| compound | space group | functional | result |
|---|---|---|---|
| GaIn₃Se₄ | Pm, No. 6 | r²SCAN+D3(BJ) | hole mass (harmonic mean over directions) 0.192 m_e |
| TaNbW2SeS7 | Pm | PBE+D3(BJ) | density of states within about 0.4 eV of the Fermi level 0.356 states/eV per atom; energy of mixing from TaNbW2Se8 and TaNbW2S8 in the Pmm2 structure -3.142 meV/atom |